Calculations on Pu₂O₂Te (space group P3̄m1) with r2SCAN yield a magnetic moment of 2.0 μB/atom.
Calculations on FeIr₂Ge (space group Fm3̄m) with r2SCAN yield a magnetic moment of 1.1 μB/atom.
With PBEsol, we obtain for Fe2PtNi3 (space group R-3m) a magnetic moment of 1.2 μB/atom.
Calculations on Fe₂PtAu₃Ir₂ (space group Pmmm) with mTASK yield a magnetic moment of 1.2 μB/atom.
Calculations on CrRuBr6 (space group C2/m) with rev-vdW-DF2 yield a magnetic moment of 0.6 μB/atom.
Calculations on MnAu₆Ag₂ (space group C2/m) (-2.4% biaxial strain parallel to (100)) with HSE06 yield a magnetic moment of 0.5 μB/atom.
Calculations on URh2Si2 (space group Fmmm) with PBEsol yield a magnetic moment of 0.0 μB/atom.
Calculations on Sr₂CoZnO₂S₂ (space group P3m1) with optB88-vdW yield a magnetic moment of 0.4 μB/atom.
Calculations on Co2Cu4Al (space group C2/m) with TM yield a magnetic moment of 0.3 μB/atom.
With r2SCAN, we obtain for MgTi₃Fe₈ (space group R3m) (remark: doubtful) a magnetic moment of 1.2 μB/atom.
Calculations on europium hydride chloride (space group P4/nmm) with r2SCAN yield a magnetic moment of 2.3 μB/atom.
With AM05, we obtain for HfFeNi₆ (space group P4/mmm) (uniaxially strained by +2% along [001], zero transverse strain) a magnetic moment of 0.6 μB/atom.
With PBEsol, we obtain for Mn4Co2GaSi (space group P-4m2) (+1.2% biaxial strain in the (001) plane) (remark: doubtful) a magnetic moment of 0.6 μB/atom.
Calculations on Mn₂FeAl₃ (space group P4/mmm) (-1% biaxial strain parallel to (001)) with r2SCAN yield a magnetic moment of 0.0 μB/atom.
Calculations on Fe₆CGe₂ (space group P6̄2m) with HSE06 (remark: doubtful: the cell isn't fully relaxed) yield a magnetic moment of 2.0 μB/atom.
Calculations on erbium phosphide (space group P6₃/mmc) with r2SCAN yield a magnetic moment of 1.5 μB/atom.